First-principles data

crystal, system, theory, remark, mixing enthalpy ΔH_mix with respect to Bi2Se3 and Sb2Se3 in the same 2D structure [meV per atom]
Bi5SbSe9, sheet, HSE06+D3(BJ), doubtful: it includes the strain energy of another functional's geometry, -1.097